Calculated properties

Crystal  Case  Method  Remark  Result
amorphous oxide of In and Zn in the atomic ratio 2:1  In atom (bonded to 6 O at 2.09 to 2.30 Å), defect-free, melt-quenched sample 6  r²SCAN  such values missed their lab check, which had only other elements; a learned potential made the glass  quadrupole coupling constant C_Q of ¹¹⁵In -135 MHz; η (EFG) 0.39
amorphous oxide of In and Zn in the atomic ratio 1:1  In atom (bonded to 5 O; 2.46 Å from the defect) at an O vacancy with one H 4.6 Å away (charge -1; as H on metal; the missing O was bonded to 3 In and 1 Zn; the metals nearest to the vacant site are In at 1.7 Å, In at 2.3 Å, In at 2.5 Å, In at 2.5 Å and Zn at 3.5 Å)  HSE06 on r2SCAN geometries  such values missed their lab check, which had only other elements; a learned potential made the glass; it may ionize in a larger cell; metals trap two of the electrons, and in HSE06 such forms are almost never as stable as charge +1; the sign means little, as η is near 1  quadrupole coupling constant C_Q of ¹¹⁵In 164 MHz
amorphous 2:1:3 indium-gallium-zinc oxide  In atom (bonded to 5 O; to 6 O without the defect; 2.56 Å from the defect) at an O vacancy (charge +2; the missing O was bonded to 2 In and 2 Zn; nearest metals In at 2.3 Å, In at 2.6 Å, Zn at 2.7 Å, Zn at 3.0 Å and Zn at 3.1 Å)  r²SCAN  such values missed their lab check, which had only other elements; a learned potential made the glass  quadrupole coupling constant C_Q of ¹¹⁵In -241 MHz; η (EFG) 0.85
amorphous oxide of In and Ga in the atomic ratio 1:1  In atom (bonded to 5 O; 3.66 Å from the defect) at interstitial H (charge -1; as a hydroxyl; nearest metals Ga at 2.3 Å, In at 2.6 Å, In at 2.7 Å, Ga at 2.7 Å and Ga at 2.7 Å)  HSE06 on r2SCAN geometries  such values missed their lab check, which had only other elements; a learned potential made the glass; metals trap two of the electrons, and in HSE06 such forms are almost never as stable as charge +1; includes a lasting rearrangement of the glass; the sign means little, as η is near 1  quadrupole coupling constant C_Q of ¹¹⁵In -232 MHz
amorphous phase of InGaZnO₄ (3 K/ps quench)  In atom (bonded to 6 O; 3.70 Å from the defect) at an O vacancy with one H 4.4 Å away (charge +1; as H on metal; the missing O was bonded to 2 Ga and 1 Zn; the metals nearest to the vacant site are Ga at 1.8 Å, Ga at 2.0 Å, Zn at 2.7 Å, Zn at 2.9 Å and Zn at 3.2 Å)  LAK on r2SCAN geometries  such values missed their lab check, which had only other elements; a learned potential made the glass  quadrupole coupling constant C_Q of ¹¹⁵In 187 MHz
amorphous oxide of In and Zn in the atomic ratio 5:1  In atom (bonded to 6 O; 3.92 Å from the defect) at an O vacancy with one H 2.8 Å away (charge -1; as H on metal; the missing O was bonded to 3 In; the metals nearest to the vacant site are In at 1.5 Å, In at 1.9 Å, In at 2.3 Å, In at 2.8 Å and In at 3.4 Å)  HSE06 on r2SCAN geometries  such values missed their lab check, which had only other elements; a learned potential made the glass; metals trap two of the electrons, and in HSE06 such forms are almost never as stable as charge +1  quadrupole coupling constant C_Q of ¹¹⁵In 175 MHz
amorphous 3:2:1 indium-gallium-zinc oxide  In atom (bonded to 6 O; 3.91 Å from the defect) at an O vacancy holding one H (charge -1; as H on metal; the missing O was bonded to 3 In; nearest metals In at 1.9 Å, In at 2.0 Å, In at 2.4 Å, In at 3.0 Å and Ga at 3.5 Å)  LAK on r2SCAN geometries  such values missed their lab check, which had only other elements; a learned potential made the glass; metals trap two of the electrons, and in HSE06 such forms are almost never as stable as charge +1; the sign means little, as η is near 1  quadrupole coupling constant C_Q of ¹¹⁵In -128 MHz
amorphous In-Ga-Zn oxide (In:Ga:Zn = 2:3:1)  In atom (bonded to 6 O; 3.92 Å from the defect) at an O vacancy holding two H (charge 0; as two H on metals; the missing O was bonded to 1 In and 2 Ga; nearest metals In at 1.9 Å, Ga at 2.0 Å, Ga at 2.5 Å, Ga at 3.2 Å and Ga at 3.6 Å)  r²SCAN  such values missed their lab check, which had only other elements; a learned potential made the glass; includes a lasting rearrangement of the glass  quadrupole coupling constant C_Q of ¹¹⁵In 261 MHz; η (EFG) 0.68
amorphous In-Ga-Zn oxide (In:Ga:Zn = 5:1:6)  In atom (bonded to 5 O; 2.58 Å from the defect) at interstitial H (charge -1; as H on metal; nearest metals Zn at 1.6 Å, In at 2.6 Å, Zn at 2.7 Å, Ga at 3.1 Å and Zn at 3.1 Å)  r²SCAN  such values missed their lab check, which had only other elements; a learned potential made the glass; usually not the lowest form at this charge; includes a lasting rearrangement of the glass  quadrupole coupling constant C_Q of ¹¹⁵In 142 MHz; η (EFG) 0.55
amorphous oxide of In and Ga in the atomic ratio 2:1  In atom (bonded to 5 O; 2.77 Å from the defect) at interstitial H (charge +1; as a hydroxyl; nearest metals Ga at 2.2 Å, Ga at 2.5 Å, In at 2.7 Å, In at 2.8 Å and Ga at 2.8 Å)  r²SCAN  such values missed their lab check, which had only other elements; a learned potential made the glass; the sign means little, as η is near 1  quadrupole coupling constant C_Q of ¹¹⁵In -199 MHz; η (EFG) 0.98
amorphous oxide of In and Ga in the atomic ratio 3:1  In atom (bonded to 6 O; 3.86 Å from the defect) at an O vacancy with one H 2.3 Å away (charge -1; as H on metal; the missing O was bonded to 3 In; the metals nearest to the vacant site are In at 1.3 Å, In at 2.0 Å, In at 2.5 Å, In at 3.7 Å and In at 3.8 Å)  HSE06 on r2SCAN geometries  such values missed their lab check, which had only other elements; a learned potential made the glass; the structure isn't a minimum in HSE06; it may ionize in a larger cell; metals trap two of the electrons, and in HSE06 such forms are almost never as stable as charge +1  quadrupole coupling constant C_Q of ¹¹⁵In 140 MHz
amorphous 3:1:1 indium-gallium-zinc oxide  In atom (bonded to 5 O at 2.08 to 2.28 Å), defect-free, melt-quenched sample 8  HSE06 on r2SCAN geometries  such values missed their lab check, which had only other elements; a learned potential made the glass  quadrupole coupling constant C_Q of ¹¹⁵In 208 MHz